BaZnGa (space group P6<sub>3</sub>/mmc, hexagonal), Ca dopant on a Ba site, 1 of 8 replaced by r2SCAN => DOS near E<sub>F</sub> (about ±0.4 eV) 0.766 states/eV per atom